Simulation summary

HF/H₃PO₄-induced Si–O scission in Si(OSiH₃)F₂-OSiH₃ (a cluster mimicking SiO₂) in aqueous medium, 3 extra explicit H2O, [preassociated etchant] = 1 M, associative mechanism by ωB97M-V/C-PCM//B3LYP-D4 (remark: this method missed its lab check; the change with temperature is unreliable) -> log10 of the per-bond transition state theory rate in s⁻¹ at 80 °C with 1 M preformed etchant complex 1.1, log10 of the per-bond transition state theory rate in s⁻¹ at 160 °C with 1 M preformed etchant complex 1.3
Li-Si co-doped wurtzite AlN with 12.5% Li and 25% Si on the cation sites, 0 GPa, Al₃₀Si₁₂Li₆N₄₈ quasirandom supercell, single configuration by r²SCAN+rVV10 -> N effective coordination number 3.7, average length of bonds to N 1.847 Å
diffusion of the Al vacancy in bulk RuAl by r2SCAN (remark: this method missed its lab check; not relaxed in its magnetic state) -> migration energy barrier 2.61 eV
C (space group Fd-3m), Al on C's site, net spin 1 μB at charge 0 and 0 μB at charge -1 by HSE06 -> (0/-1) acceptor level above the valence band 0.90 eV, (0/-1) acceptor level below the conduction band 4.40 eV
free pair of neutral sulfur and iron atoms, vs. Ecm, classical scattering on the repulsive part of V(r), lowest state found by scalar-relativistic CCSD(T) (remark: not checked against measurements) -> transport cross section at 100 eV 2.91 Å², transport cross section at 300 eV 1.78 Å², transport cross section at 1000 eV 0.902 Å², transport cross section at 3000 eV 0.420 Å²
gas-phase dissociative electron attachment e⁻ + AsH2(OMe) → AsH2⁻ + OCH3 by CCSD(T)//ωB97X-D3(BJ) (remark: not checked against measurements) -> thermodynamic threshold (T = 0 K) 1.65 eV
adsorbed HfCl on the silicon-terminated (210) surface of HfSi (indexed with b < c < a) by optB88-vdW//rev-vdW-DF2 (remark: the same calculation in rev-vdW-DF2 missed its lab check) -> E_f [reference phases: Hf(s), HCl(g), H₂(g)] -1.31 eV
silicon (100) surface, 2×1 dimer reconstruction, with one hydrogen atom on each dimer atom, reaction Si-H* + aniline → Si-NHPh* + H2, in-plane cell area 1.18 nm², pressure of the gas 10 Pa by transition-state theory on optB88-vdW//r²SCAN+rVV10 (remark: r2SCAN+rVV10 missed its lab check on sticking probabilities; a lower path may exist; with estimated vibrations) -> log10(net TOF / s⁻¹) at 150 °C, without competing reactions -15.8, log10(net TOF / s⁻¹) at 250 °C, without competing reactions -13.0, log10(net TOF / s⁻¹) at 350 °C, without competing reactions -11.0, log10(net TOF / s⁻¹) at 450 °C, without competing reactions -9.6